Task: estimate the r2SCAN meta-GGA result for La5Se4I in R-3m.
Answer: G 26 GPa and elastic modulus (E) 69 GPa

Q: What does r2SCAN meta-GGA give for HfMn6Ga2Sn4 in P6/mmm?
A: The G is 58 GPa and the elastic modulus (E) is 141 GPa.

Task: estimate the r2SCAN meta-GGA result for Cd3InAlO6 in R3m.
Answer: G 26 GPa and elastic modulus (E) 74 GPa

Task: estimate the r2SCAN meta-GGA result for Ca2PdCu in P2_1/m.
Answer: G 23 GPa and elastic modulus (E) 59 GPa

Q: What does r2SCAN meta-GGA give for Zn4InGaO7 in P6_3/mmc?
A: The G is 53 GPa and the elastic modulus (E) is 144 GPa.

Task: estimate the r2SCAN meta-GGA result for ilmenite cadmium titanate in R-3.
Answer: G 57 GPa and elastic modulus (E) 153 GPa
As measured, CdTiO3 (perovskite, Pnma) has a shear modulus of 98 GPa (isotropic aggregate).

Q: What does r2SCAN+U give for MgNi2O4 in I4_1/amd?
A: The G is 64 GPa and the elastic modulus (E) is 171 GPa.

Q: What does DFT (PBEsol) give for La2YSb2 in P4/mbm?
A: The G is 34 GPa and the elastic modulus (E) is 87 GPa.